Computed values

Calculations on Sn3O2I2 [C2/m] with HSE06 hybrid DFT yield a calculated band gap of 1.5 eV.